Calculated properties

VIr₂Zn (space group P4/mmm) | r²SCAN | interband ε2 (0.5 eV) 30 | interband ε2 (0.75 eV) 31 | interband ε2 (1 eV) 25 | interband ε2 (1.25 eV) 29 | interband ε2 (1.5 eV) 34 | interband ε2 (2 eV) 26
MgHf3Ru2 (space group P4/mmm) | r²SCAN | interband ε2 (3 eV) 13 | interband ε2 (5 eV) 12
Co₂PtTe₄ (space group Fd-3m) | r²SCAN | interband ε2 (3 eV) 15 | interband ε2 (5 eV) 5.5
ZrNbBi (space group I4/mmm) | r²SCAN | interband ε2 (3 eV) 11 | interband ε2 (5 eV) 14